First-principles data

r2SCAN on r2SCAN+rVV10 geometries gives a C atom (in C6H18N3Si; bonded to 3 H and N; C-N 1.50 Å; one of 4 alike) of reacted SiH(NMe2)3 (split into C6H18N3Si (on N and Si) and H (on N)) on β-Si3N4 (0001) surface without adsorbates (areal coverage of 0.67 per square nanometer) (remark: the surface is metastable, as it has a lower form; other products may be lower) a Bader charge of C (ground state) of 0.25 e, a Bader charge of C (with the core hole, counting its charge) of -0.79 e, an adsorbate's gain of Bader electrons with the core hole (which overstates the charge transfer) of 0.15 and a range of the initial-state C 1s shifts over the like atoms (highest less lowest) of 0.65 eV.
r2SCAN on r2SCAN+rVV10 geometries gives a C atom (in CHO2; bonded to H and 2 O) of the adsorbed product of the step OH* + HCOOH → O2CH* + H2O on hydroxyl-covered hexagonal La2O3(0001) bearing 10.0 OH groups per square nanometer (areal coverage of 0.83 per square nanometer) (remark: one of several forms of this termination; the surface is metastable, as it has a lower form; the product may have lower forms) a Bader charge of C (ground state) of 1.68 e.